r2SCAN predicts that trigonal Ti₄Li₂O₉ (No. 165) (face: (0 0 1)) has an average surface energy of the equilibrium crystal shape of 0.62 J/m^2, a Wulff area fraction of the main facet family of 60 %, a flatness of the equilibrium crystal habit of 3.42, an elongation of the crystal's equilibrium form of 1, a sphericity Ψ of the equilibrium particle shape of 0.73 and a formation energy at a particle size of 5 nm of -3.048 eV atom⁻¹. PBEsol gives tetragonal Zr₂CeC₂N (No. 129) an average surface energy of the equilibrium crystal shape of 0.92 J/m^2, a Wulff area fraction of the main facet family of 53 %, a flatness of the equilibrium crystal habit of 2.25, an elongation of the crystal's equilibrium form of 1, a sphericity Ψ of the equilibrium particle shape of 0.75 and a formation energy at a particle size of 5 nm of -0.952 eV atom⁻¹. PBEsol gives Nb31C32 (Pm-3m) an average surface energy of the equilibrium crystal shape of 1.62 J/m^2, a flatness of the equilibrium crystal habit of 1, an elongation of the crystal's equilibrium form of 1 and a formation energy at a particle size of 5 nm of -0.382 eV atom⁻¹. r2SCAN+U gives orthorhombic Sn₉Ti₃O₁₆ (No. 21) an average surface energy of the equilibrium crystal shape of 0.38 J/m^2, a Wulff area fraction of the main facet family of 31 %, a flatness of the equilibrium crystal habit of 1.12, an elongation of the crystal's equilibrium form of 2.91, a sphericity Ψ of the equilibrium particle shape of 0.80 and a formation energy at a particle size of 5 nm of -2.025 eV atom⁻¹.